Computed values

LaScP(100) surface [I4/mmm], 4.2-Å-thick slab / PET-OMat-S (machine-learned potential) / E_surf 0.75 J/m2